Compound	Space group	Case	Functional	Result
RbNa5As2	Immm	+0.5% biaxial strain in the (010) plane	PBEsol+D3	calculated band gap 0.00 eV
Ni3GeSe4	Fmm2, #42	-	r2SCAN	volume 19.7 Å³ per atom